{"compound": "SrTiO3-based perovskite alloy with 1 Y on the Ti sublattice and 1 F on the O sublattice per 4 formula units", "system": "stress-free P1 cell, most stable ordering found, pseudocubic frame with a ≤ b ≤ c", "method": "DFT (PBEsol)", "remark": "not checked against measurements; omits the quantum motion that keeps real SrTiO3 non-polar; includes local shifts around the defects", "average a-axis polar displacement of titanium atoms [angstrom]": 0.020, "site-averaged Ti polar displacement δb [angstrom]": 0.024, "mean Ti polar displacement along the c axis [angstrom]": 0.114}
{"compound": "anatase TiO2 with 4 interstitial H and 1 Ti vacancy in 8 formula units", "system": "lowest-energy config. found, stress σ = 0, s.g. P1, ideal anatase axes a ≤ b", "method": "DFT (LDA)", "remark": "not checked against measurements; includes local shifts around the defects", "average a-axis polar displacement of titanium atoms [angstrom]": 0.000, "site-averaged Ti polar displacement δb [angstrom]": 0.021, "mean Ti polar displacement along the c axis [angstrom]": 0.018, "ionic polarization calculated from formal charges [μC/cm²]": 5.1}
{"compound": "RP-phase Sr3Ti2O7 co-doped with 2 K at the Sr site and 2 Ta at the Ti site per 2 f.u.", "system": "lowest arrangement found, stress-free, space group C2, the ideal Ruddlesden-Popper cell's axes a ≤ b", "method": "DFT (PBEsol)", "remark": "not checked against measurements; includes local shifts around the defects", "average a-axis polar displacement of titanium atoms [angstrom]": 0.000, "site-averaged Ti polar displacement δb [angstrom]": 0.000, "mean Ti polar displacement along the c axis [angstrom]": 0.116}
{"compound": "rutile TiO2 supercell (16 formula units) containing 1 oxygen vacancy and 2 Dy substituting for Ti", "system": "lowest-energy config. found, stress = 0, SG P1, ideal rutile axes, a ≤ b", "method": "DFT (PBEsol)", "remark": "not checked against measurements; the rutile cell is partly reconstructed; the rutile cell can't hold a distortion that may lower it; undoped rutile TiO2 comes out much too soft; includes local shifts around the defects", "average a-axis polar displacement of titanium atoms [angstrom]": 0.055, "site-averaged Ti polar displacement δb [angstrom]": 0.048, "mean Ti polar displacement along the c axis [angstrom]": 0.033}
{"compound": "SrTiO3 (perovskite, 4 f.u.) with H interstitial (×2) and Sr vacancy (×1) defects", "system": "lowest-energy configuration found, zero stress, space group Cm, pseudocubic axes with a ≤ b ≤ c", "method": "r2SCAN+rVV10", "remark": "not checked against measurements; omits the quantum motion that keeps real SrTiO3 non-polar; includes local shifts around the defects", "average a-axis polar displacement of titanium atoms [angstrom]": 0.068, "site-averaged Ti polar displacement δb [angstrom]": 0.153, "mean Ti polar displacement along the c axis [angstrom]": 0.000}
{"compound": "rutile TiO2 supercell (8 formula units) containing 1 oxygen vacancy and 1 Be substituting for Ti", "system": "lowest-energy config. found, stress = 0, SG P1, ideal rutile axes, a ≤ b", "method": "DFT (PBEsol)", "remark": "not checked against measurements; undoped rutile TiO2 comes out much too soft; includes local shifts around the defects", "average a-axis polar displacement of titanium atoms [angstrom]": 0.006, "site-averaged Ti polar displacement δb [angstrom]": 0.012, "mean Ti polar displacement along the c axis [angstrom]": 0.104}
{"compound": "perovskite SrTiO3 with 1 Hf for Ti in 4 formula units", "system": "(001) film at 0% biaxial strain, space group P1, pseudocubic axes a ≤ b", "method": "DFT (PBEsol)", "remark": "not checked against measurements; for one orientation of the dopants; omits the quantum motion that keeps real SrTiO3 non-polar; includes local shifts around the defects", "average a-axis polar displacement of titanium atoms [angstrom]": 0.060, "site-averaged Ti polar displacement δb [angstrom]": 0.058, "mean Ti polar displacement along the c axis [angstrom]": 0.085}
{"compound": "rutile TiO2 supercell (16 formula units) containing 1 oxygen vacancy and 2 Al substituting for Ti", "system": "SnO2-clamped (110) epitaxial film, most stable arrangement identified, space group P1, ideal rutile axis convention with a ≤ b", "method": "r2SCAN+rVV10", "remark": "not checked against measurements; the rutile cell can't hold a distortion that may lower it; for one orientation of the dopants; undoped rutile TiO2 comes out much too soft; includes local shifts around the defects", "average a-axis polar displacement of titanium atoms [angstrom]": 0.042, "site-averaged Ti polar displacement δb [angstrom]": 0.025, "mean Ti polar displacement along the c axis [angstrom]": 0.027}
{"compound": "(Al + F)-doped rutile TiO2 (8-f.u. cell, 1 Ti replaced with Al, 1 O replaced with F)", "system": "+2% biaxially strained (110) film, most favorable arrangement found, P1 structure, a ≤ b in the ideal rutile setting", "method": "DFT (LDA)", "remark": "not checked against measurements; undoped rutile TiO2 comes out much too soft; includes local shifts around the defects", "average a-axis polar displacement of titanium atoms [angstrom]": 0.000, "site-averaged Ti polar displacement δb [angstrom]": 0.007, "mean Ti polar displacement along the c axis [angstrom]": 0.006}
{"compound": "(Ca + F)-doped rutile TiO2 (16-f.u. cell, 1 Ti replaced with Ca, 2 O replaced with F)", "system": "lowest-energy config. found, stress = 0, SG P1, ideal rutile axes, a ≤ b", "method": "r2SCAN+rVV10", "remark": "not checked against measurements; the rutile cell can't hold a distortion that may lower it; undoped rutile TiO2 comes out much too soft; includes local shifts around the defects", "average a-axis polar displacement of titanium atoms [angstrom]": 0.009, "site-averaged Ti polar displacement δb [angstrom]": 0.017, "mean Ti polar displacement along the c axis [angstrom]": 0.005}
{"compound": "anatase-phase TiO2 with 1 Al substituted for Ti and 1 H inserted interstitially in a cell of 8 formula units", "system": "lowest-energy config. found, stress σ = 0, s.g. P1, ideal anatase axes a ≤ b", "method": "DFT (PBEsol)", "remark": "not checked against measurements; includes local shifts around the defects", "average a-axis polar displacement of titanium atoms [angstrom]": 0.020, "site-averaged Ti polar displacement δb [angstrom]": 0.016, "mean Ti polar displacement along the c axis [angstrom]": 0.034, "ionic polarization calculated from formal charges [μC/cm²]": 5.0}
{"compound": "perovskite SrTiO3 with 3 Sr replaced by Ba in a supercell of 4 formula units", "system": "lowest arrangement found, (001) film clamped to the lattice of SrMoO3, space group Pm, pseudocubic axes a ≤ b", "method": "DFT (LDA)", "remark": "not checked against measurements; for one orientation of the dopants; omits the quantum motion that keeps real SrTiO3 non-polar; includes local shifts around the defects", "average a-axis polar displacement of titanium atoms [angstrom]": 0.056, "site-averaged Ti polar displacement δb [angstrom]": 0.056, "mean Ti polar displacement along the c axis [angstrom]": 0.073}
{"compound": "anatase cell of 8 TiO2 units with 1 Zn and 2 Ta occupying Ti positions", "system": "minimum-energy configuration among those tried, stress σ = 0, SG Cm, ideal anatase axes a ≤ b", "method": "DFT (LDA)", "remark": "not checked against measurements; includes local shifts around the defects", "average a-axis polar displacement of titanium atoms [angstrom]": 0.000, "site-averaged Ti polar displacement δb [angstrom]": 0.014, "mean Ti polar displacement along the c axis [angstrom]": 0.023, "ionic polarization calculated from formal charges [μC/cm²]": 2.1}
{"compound": "rutile TiO2", "system": "(101) film strained 25% of the way to the lattice of SnO2, space group P1, the ideal rutile cell's axes", "method": "r2SCAN+rVV10", "remark": "not checked against measurements; its symmetry isn't settled; undoped rutile TiO2 comes out much too soft", "average a-axis polar displacement of titanium atoms [angstrom]": 0.000, "site-averaged Ti polar displacement δb [angstrom]": 0.000, "mean Ti polar displacement along the c axis [angstrom]": 0.000, "ionic polarization calculated from formal charges [μC/cm²]": 0.1}
{"compound": "Ta-doped anatase TiO2 (4 Ta on Ti sites and 1 Ti vacancy per 12 formula units)", "system": "lowest-energy config. found, stress σ = 0, s.g. P1, ideal anatase axes a ≤ b", "method": "r2SCAN+rVV10", "remark": "not checked against measurements; includes local shifts around the defects", "average a-axis polar displacement of titanium atoms [angstrom]": 0.016, "site-averaged Ti polar displacement δb [angstrom]": 0.008, "mean Ti polar displacement along the c axis [angstrom]": 0.034, "ionic polarization calculated from formal charges [μC/cm²]": 1.0}
{"compound": "rutile TiO2 supercell (8 formula units) containing 1 oxygen vacancy and 2 Al substituting for Ti", "system": "lowest-energy configuration found, (101) film under +2% biaxial strain, space group P1, ideal rutile axes", "method": "r2SCAN+rVV10", "remark": "not checked against measurements; undoped rutile TiO2 comes out much too soft; includes local shifts around the defects", "average a-axis polar displacement of titanium atoms [angstrom]": 0.053, "site-averaged Ti polar displacement δb [angstrom]": 0.051, "mean Ti polar displacement along the c axis [angstrom]": 0.043}